First-principles data

PBE run on SnSi7 (P-43m), on the lattice of GeSi7 finished: average nearest-neighbour interatomic distance = 2.364 Å, ⟨d_NN⟩ (Sn site, 4-fold coordination) = 2.500 Å